Calculated properties

Co-for-Si substitution at the B20 CoSi(001)//O-terminated α-quartz SiO₂(0001) coincidence interface, Si-site antisite (1.0 Å from the interface plane, one per 1.54 nm²), 8:7 commensurate cells, misorientation 0°, SiO₂ strains 2.9% and 1.8% by r2SCAN (remark: not checked against measurements; an idealized interface, with no sites tried inside the SiO2; the partner has distorted; the host has moments that may be an artifact; the interface was relaxed in a higher electronic state) → segregation energy E_seg (zero: solute substituting in bulk CoSi, negative: bound) -0.59 eV
Al substituting for Si at the coincidence interface of B20 CoSi(001) with Ti-terminated TiN(111), one solute atom per 1.15 nm², matched at 6:15 surface cells, rotated by 0°, TiN strained by 1.5% and -2.4% by r2SCAN (remark: not checked against measurements; an idealized interface, with no sites tried inside the TiN; the host has moments that may be an artifact; the interface was relaxed in a higher electronic state) → E_seg,min (from a substitutional site in bulk CoSi, negative if bound) -0.20 eV